Computed values

Compound & System & Theory & Remark & Defect formation energy at the electrode Fermi level, referenced to F2 molecules [eV] \\
\hline
interstitial fluorine in an m-HfO2(010) stack contacted on both sides by TiN(001) electrodes, with an O excess of 7.5 nm⁻² & at a distance of 10.8 Å from the surface atomic plane of the electrode at interface 2, within monoclinic HfO2, areal concentration 9.4×10¹³ cm⁻² & DFT (r2SCAN) & one site in one model; only one void was searched; not checked against measurements & -2.00 \\